Calculated properties

## Nb2VO4 [Cm]
r2SCAN+U results
formation energy: -2.5 eV atom⁻¹

## copper(II) tantalate (CuTa2O6) [C2/m]
r2SCAN+U results
remark: without LO-TO splitting
top zone-centre optical mode: 755 1/cm

## Na5As3 [P4/mmm]
r2SCAN results
ρλ product: 17.1 10⁻¹⁶ Ω m²
(ρλ)_min (best transport axis): 11.4 10⁻¹⁶ Ω m²
degree of current spin polarization (negative when minority-spin dominated): 0.00 %

## Li8Ti3TaN8 [P-3m1], double counting: following, bands: r2scan, kelvin: 600, wavelength: 5000
r2SCAN+DMFT at 600 K with no U on the anions results
PM-phase bandgap Eg in the DMFT calculation of optical spectra: 0.0 eV
reflectance at a wavelength of 5000 nm from dynamical mean-field theory: 85 %
absorption coefficient at a wavelength of 5000 nm from dynamical mean-field theory: 24.0 per μm
ratio of DMFT to DFT optical spectral weight up to 0.5 eV: 92 %
DMFT solar absorptance of a flat surface: 73 %
visible light transmittance of a 10 nm metal film (DMFT): 71 %